gas-phase reaction Hf(NHMe)(NMe2)3 → HfH(NMe2)3 + HN=CH2
functional: transition-state theory on ωB97M(2)//PBE0-D3(BJ)
remark: not checked against measurements; the saddle lies below the separated products
log10(k∞/s⁻¹) at 200 °C: -7.6
log10(k∞/s⁻¹) at 300 °C: -4.1
log10(k∞/s⁻¹) at 400 °C: -1.6